First-principles data

At the r²SCAN level, Ti5VIr2 (P-4m2, tetragonal) (remark: metallic, and in good metals electrons carry most of the heat) shows a bulk over shear modulus of 3.56, a longitudinal sound speed of 5.24 km/s, a transverse sound speed of 2.37 km/s, a mean sound speed of 2.67 km/s, a Debye temperature of 321 K and a minimum lattice thermal conductivity of 0.90 W/(m K).